bare amorphous InGaZnO4, surface Zn atom (bonded to 3 O, and to Cl of the adsorbate; 1.7 Å below the adsorbate-free surface's top heavy atom) beside intact adsorbed InCl3, coverage 0.86 per nm²; HSE06 ΔSCF on r²SCAN+rVV10 geometries (remark: its lab check passed, but had no case like this; one small patch, and a learned potential made the glass; its calibration, in a metal, may not carry over); Zn 2p3/2 BE (vs. E<sub>vac</sub> of the adsorbate-free surface, one-point calibration to experiment): 1027.79 eV
hydroxylated wurtzite ZnO(0001), with 5.6 bridging OH per nm², surface Zn atom (bonded to 3 O, and to N of the adsorbate; 1.1 Å below the adsorbate-free surface's top heavy atom) beside the adsorbed product of the step OH* + aniline → NHPh* + H2O, coverage 0.92 per nm²; HSE06 ΔSCF on r²SCAN+rVV10 geometries (remark: the slab has an unscreened polarization field; the slab's own field lowers the top's lines by roughly 0.2 eV against the substrate's; its calibration, in a metal, may not carry over; the product may have lower forms); Zn 2p3/2 BE (vs. E<sub>vac</sub> of the adsorbate-free surface, one-point calibration to experiment): 1024.29 eV